Calculated properties

Task: estimate the r2SCAN meta-GGA result for Hf1 N1 V1 (No. 129).
Answer: enthalpy of formation -1.37 eV per atom